- aqueous [Zr(C2H3O2)2(OH)3]⁻ ion, pentagonal bipyramidal, singlet, ligand bound by 4 carboxyl O; ligand, in any protonation state: acetate: ωB97M-V/SMD//B3LYP-D4 with 12 explicit outer waters total IAO charge on the outer water molecules -0.42 e
- [Bi(H2PO4)2(H2O)4]+ in water, pentagonal pyramidal, singlet, ligand bound by 2 phosphoryl O, protonated at phosphoryl O ×4; ligand, in any protonation state: phosphate: ωB97M-V/SMD//B3LYP-D4 with 12 explicit outer waters total IAO charge on the outer water molecules 0.46 e
- aqueous [WO2(C6H5O3)(OH)2]⁻ ion, octahedral, singlet, ligand bound by 1 carbonyl O and 1 phenolic O; ligand, in any protonation state: maltolate: ωB97M-V/SMD//B3LYP-D4 with 12 explicit outer waters total IAO charge on the outer water molecules -0.34 e
- aqueous [GeF2(H2O)], trigonal pyramidal, singlet: ωB97M-V/SMD//B3LYP-D4 with 12 explicit outer waters total IAO charge on the outer water molecules 0.11 e
- Ge(C6H5O3)(OH)5²⁻ ion in water solution, octahedral, singlet, ligand bound by 1 phenolic O; ligand, in any protonation state: maltolate: ωB97M-V/SMD//B3LYP-D4 with 12 explicit outer waters total IAO charge on the outer water molecules -0.76 e
- [Cr(C3H3O4)(H2O)4]²⁺ dissolved in water, octahedral, quartet, ligand bound by 2 carboxyl O, protonated at carboxyl O; ligand, in any protonation state: malonate: ωB97M-V/SMD//B3LYP-D4 with 12 explicit outer waters total IAO charge on the outer water molecules 0.78 e
- [Ta(C5H8NO4)(OH)4(H2O)] in aqueous solution, octahedral, singlet, ligand bound by 1 carboxyl O, protonated at amine N; ligand, in any protonation state: L-glutamate: ωB97M-V/SMD//B3LYP-D4 with 12 explicit outer waters total IAO charge on the outer water molecules 0.07 e
- aqueous [WCl5(H2O)]⁻ ion, octahedral, triplet: ωB97M-V/SMD//B3LYP-D4 with 12 explicit outer waters (remark: a species may have a lower form) total IAO charge on the outer water molecules 0.05 e
- [As(H3SiO4)2(OH)] in aqueous solution, trigonal pyramidal, singlet, ligand bound by 2 O, protonated at O ×6; ligand, in any protonation state: silicate: ωB97M-V/SMD//B3LYP-D4 with 12 explicit outer waters total IAO charge on the outer water molecules 0.27 e
- Sn(C10H12N2O8)²⁻ ion in water solution, roughly trigonal prismatic, singlet, ligand bound by 2 amine N and 4 carboxyl O; ligand, in any protonation state: ethylenediaminetetraacetate: ωB97M-V/SMD//B3LYP-D4 with 12 explicit outer waters total IAO charge on the outer water molecules -0.70 e
- [Sr(C6H6O7)(H2O)6] in aqueous solution, dodecahedral, singlet, ligand bound by 2 carboxyl O, protonated at alcohol O and carboxyl O; ligand, in any protonation state: citrate: ωB97M-V/SMD//B3LYP-D4 with 12 explicit outer waters total IAO charge on the outer water molecules -0.04 e
- aqueous [CrO2(C3H3O4)(OH)(H2O)], trigonal bipyramidal, singlet, ligand bound by 1 carboxyl O, protonated at carboxyl O; ligand, in any protonation state: malonate: ωB97M-V/SMD//B3LYP-D4 with 12 explicit outer waters (remark: a species may have a lower form) total IAO charge on the outer water molecules 0.27 e
- aqueous [Sb(H2PO4)(OH)5]⁻ ion, octahedral, singlet, ligand bound by 1 phosphoryl O, protonated at phosphoryl O ×2; ligand, in any protonation state: phosphate: ωB97M-V/SMD//B3LYP-D4 with 12 explicit outer waters total IAO charge on the outer water molecules -0.19 e
- [CrBr(H2O)5]²⁺ dissolved in water, octahedral, quartet: ωB97M-V/SMD//B3LYP-D4 with 12 explicit outer waters total IAO charge on the outer water molecules 0.81 e
- [Ce(H3SiO4)2(H2O)6]²⁺ dissolved in water, dodecahedral, singlet, ligand bound by 2 O, protonated at O ×6; ligand, in any protonation state: silicate: ωB97M-V/SMD//B3LYP-D4 with 12 explicit outer waters total IAO charge on the outer water molecules 0.58 e
- Te(C4H2O6)(OH)4²⁻ ion in water solution, octahedral, singlet, ligand bound by 2 alcohol O; ligand, in any protonation state: L-tartrate: ωB97M-V/SMD//B3LYP-D4 with 12 explicit outer waters total IAO charge on the outer water molecules -0.48 e